Calculated properties

- tetragonal Cs3CdH5 (I4/mcm, #140): HSE06 calculated band gap 3.63 eV
- tetragonal MnCoSi (P4/nmm, #129), transition: Néel: r2SCAN linear response, mean field mean-field Néel temperature by linear response 1020 K
- monoclinic GaAsO4 (C2/m, #12): r2SCAN+U energy of formation -1.61 eV/atom; vs measured: GaAsO4 (P3121): formation enthalpy = -240.6 kcal/mol (298 K)
- cubic Cs2Ge2O3 (I2_13, #199): r2SCAN+rVV10 density 4.92 g/cm³, energy above competing phases 56 meV/atom, cohesive energy 4.22 eV/atom
- UTc3C (Pm-3m): r²SCAN (remark: the magnetic order is undecided) net moment 0.02 μB/atom
- orthorhombic Th2Rh3Ge5 (Ibam, #72): r²SCAN density 10.21 g/cm³, energy above competing phases -41 meV/atom, cohesive energy 5.63 eV/atom, states at Fermi level 0.25 per eV per atom
- tetragonal Fe2TeF4 (I4/mmm, #139): r2SCAN+U net moment 0.00 μB/atom
- LaAc3Fe4O12 (Pm), element: Fe: PBEsol+U+V (U and V by linear response) largest moment of an atom by PBEsol+U+V 3.87 μB